Computed values

formula, space group, functional, result
Bi2 Pd1 Sc6, P6̄2m, DFT-r2SCAN, elastic shear modulus 39.6 GPa; Young's modulus 101 GPa; Poisson's ratio 0.27; D_calc 6.23 g/cm^3; incompressibility K 72.4 GPa; elastic anisotropy index Aᵁ 0.22
In1 Nb1 Ni6, P4/mmm, DFT-r2SCAN, real part of the relative permittivity at 633 nm -13; imaginary part of the relative permittivity at 633 nm 28
Ba5(BO3)3Cl, C2221, r2SCAN shifted to the HSE06 gap, static refractive index n(0) 1.74; electronic part of the relative permittivity (εel) 3.03; refractive index at 589 nm 1.76; optical anisotropy Δn in the long-wavelength limit 0.011; birefringence at 589 nm 0.011; Abbe number 54
Ba2 Ga3 Pt4 Sn1, P4̄m2, DFT-r2SCAN, Fermi-level density of states 0.51 per eV per atom
Ag3 Nb1 O4, Pmn2₁, DFT-r2SCAN, splitting of the top two valence bands 0.00 eV
CsCuBr3, C2221, r2SCAN+rVV10, electron density-of-states effective mass 6.1 m0; effective density of states at the conduction band edge at 300 K 3.7e+20 cm^-3; energy separation to the next conduction band of the same spin 0.00 eV; valence-band hole effective mass 2.2 m0; mh* (DOS) 2.3 m0; effective density of states at the valence band edge at 300 K 8.7e+19 cm^-3
Ca1 Cl12 Mn5, C2/m, r2SCAN+U+rVV10, in-plane electron mass 1.3 m0; electron density-of-states effective mass 4.4 m0; effective density of states at the conduction band edge at 300 K 2.3e+20 cm^-3; energy separation to the next conduction band of the same spin 0.00 eV; energy separation to the opposite-spin conduction band minimum 0.17 eV; valence-band hole effective mass 4.8 m0
C₇H₇BF₃KO, Pca2₁, r2SCAN+rVV10, E_f -0.8 eV/atom
As1 Au4 Ca1, F4̄3m, DFT-r2SCAN, electron occupation of the 5d subshell per gold atom 9.8; occupied Au 5d band center relative to the Fermi level -4.22 eV; electron occupation of the 4s subshell per arsenic atom 1.9; occupied As 4s band center relative to the Fermi level -10.31 eV; electron occupation of the 4p subshell per arsenic atom 4.0; occupied As 4p band center relative to the Fermi level -2.26 eV
Au1 Mg2 Pt1, P4/mmm, DFT-r2SCAN, E_f -0.7 eV/atom
Fr2NaGdCl6, Fm-3m, r2SCAN+rVV10, net spin moment 0.7 μ_B/atom
O6 Pt2 Sn1, C2/m, r2SCAN+rVV10, E above hull 116 meV per atom; cohesive energy Ec 4.63 eV/atom; D_calc 9.29 g/cm^3; DFT+SOC formation energy -0.998 eV/atom